Simulation summary

According to PBEsol, Pr2RuFeSi2 [P-4m2] (remark: doubtful) has a magnetic moment per atom of 0.68 μ_B/atom.
At the PBEsol level, Ba3PbTa2O9 [P-3m1] (remark: doubtful) shows a unit-cell parameter c of 7.799 Å and a ⟨d_NN⟩ (Pb site, 6-fold coordination) of 2.430 Å.
At the MACE-MPA-0 (machine-learned potential) level, Hf2ZrC3 [C2/m] shows a volume of 12.8 Å³ per atom.
According to BLYP, AuCu5Sn6 [C2/m] (+3% biaxial strain in the (010) plane, other dimensions held) has an electronic density of states near the Fermi level (within about 0.4 eV) of 0.405 states/eV per atom.
At the PET-OMat-S (machine-learned potential) level, PdAs2 [C2/c] (remark: without LO-TO splitting) shows a highest optical phonon frequency at Γ of 249 1/cm.
According to PBE, In3GaN4 [P3m1] (+2% biaxial strain in the (0001) plane) has a calculated band-gap energy of 0.00 eV.
According to PET-MAD-S 1.6 (machine-learned potential), InLiO [P4/mmm] (at 10 GPa) has a lowest optical phonon frequency at Γ (imaginary shown as negative) of 141.6 1/cm.
According to LDA (VWN), a 2D sheet of MnBi2S2Te2 has a largest single-site spin moment (m_max) of 4.311 μB.
According to PBEsol, TiSiC2 [P3m1] (+1.5% biaxial strain in the (0001) plane) (remark: doubtful) has a directionally averaged hole effective mass (harmonic mean) of 1.431 m0.
According to PBEsol, La6CdInC2 [P4/mmm] (+2.4% biaxial strain in the (110) plane) has an electronic density of states near the Fermi level (within about 0.2 eV) of 1.004 states/eV per atom, a total energy per atom referenced to zero strain of 9.818 meV/atom and a ⟨σ_∥⟩ (tension positive) of 2.416 GPa.
According to PBEsol, ordered Sn0.25Ge0.125Si0.625 [Cm] has a volume of 23.6 Å³ per atom.
According to PET-OMAD-S+D3(BJ) (machine-learned potential), ZnCl2 [R-3m] has a compression modulus of 29 GPa. Experimentally, ZnCl2 (distorted CdI2 type) has a bulk modulus of 45 GPa (high-pressure phase).